Formula, Symmetry, System, Method, Volume [Å³/atom]
AlAg2NaF6, Fm-3m, at 3 GPa, PBEsol, 12.0
Ru3HfC, Pm-3m, under biaxial strain of +1.6% in the (110) plane, OFR2, 13.6